Computed values

DFT (r2SCAN) gives CuRh2Zr3 [Cmmm] an enthalpy of formation of -0.59 eV per atom.